DFT results

[PBEsol] UIrGa5 (P4/mmm), +1.5% uniaxial strain along [100]: lowest optical phonon at the zone centre (negative if imaginary) = 99.09 cm⁻¹
[r2SCAN] LiAgAl2Se4 (I-42m): lowest optical phonon at the zone centre (negative if imaginary) = 48.89 cm⁻¹
[PBEsol+D3] CH4N2O (P2_12_12): lowest optical phonon at the zone centre (negative if imaginary) = 85.28 cm⁻¹
[PBEsol] CaF2-type NiSi2, -0.75% biaxial strain in the (001) plane: lowest optical phonon at the zone centre (negative if imaginary) = 311.6 cm⁻¹
[PBEsol] Ba3SnO5 (P-43m): lowest optical phonon at the zone centre (negative if imaginary) = 59.38 cm⁻¹
[PBEsol] MgAgScSe3 (Cm): lowest optical phonon at the zone centre (negative if imaginary) = 29.63 cm⁻¹
[SevenNet-0 (machine-learned potential)] As3Se3O (P63/m) (remark: doubtful: it relaxed to a cell whose proportions differ from the given one's by over 8%): lowest optical phonon at the zone centre (negative if imaginary) = -93.24 cm⁻¹
[WC] Na3LuCl6 (R-3): lowest optical phonon at the zone centre (negative if imaginary) = 70.70 cm⁻¹
[MACE-MPA-0 (machine-learned potential)] Lu2PN2 (I4/mmm): lowest optical phonon at the zone centre (negative if imaginary) = 65.91 cm⁻¹
[PET-MAD-S 1.6 (machine-learned potential)] Au5SbS4 (P-1): lowest optical phonon at the zone centre (negative if imaginary) = -26.00 cm⁻¹
[MACE-MPA-0 (machine-learned potential)] LiGeBiSe3 (P3m1): lowest optical phonon at the zone centre (negative if imaginary) = 50.56 cm⁻¹
[PET-OMAD-S+D3(BJ) (machine-learned potential)] C12H10N2Te2 (P1), at 4.5 GPa: lowest optical phonon at the zone centre (negative if imaginary) = 62.84 cm⁻¹
[PET-OMat-S (machine-learned potential)] Hg3Mn4S3Te4 (R3m): lowest optical phonon at the zone centre (negative if imaginary) = 14.74 cm⁻¹
[PET-OMAD-S (machine-learned potential)] BaZnSb2 (P4/nmm): lowest optical phonon at the zone centre (negative if imaginary) = -89.31 cm⁻¹
[PBEsol] LaCoIn6 (P4/mmm): lowest optical phonon at the zone centre (negative if imaginary) = 25.82 cm⁻¹
[PET-OMAD-S (machine-learned potential)] CsKMgPb (Ama2): lowest optical phonon at the zone centre (negative if imaginary) = 33.06 cm⁻¹